1. rhombohedral Al2CoFe4 (R3m, rhombohedral): r2SCAN density 6.69 g/cm³, energy above competing phases 57 meV/atom, cohesive energy 4.58 eV/atom, states at Fermi level 0.73 per eV per atom